Computed values

According to DFT (PBEsol), Ti substituting for Sc (site 3 of 4) in Y2Sc4O9 [Cm] (1 in 8) has a total spin moment per cell of 1 Bohr magnetons and a max. atomic spin moment m_s of 0.575 Bohr magnetons.